According to MACE-MPA-0 (machine-learned potential), tetragonal intermetallic Pd12AuSn3 in P4/mmm, No. 123 has a lowest zone-center optical phonon frequency (negative if imaginary) of 46.12 1/cm.

According to DFT (PBEsol), tetragonal intermetallic AgCuBi in I4/mmm, No. 139 has a lowest zone-center optical phonon frequency (negative if imaginary) of 53.61 1/cm.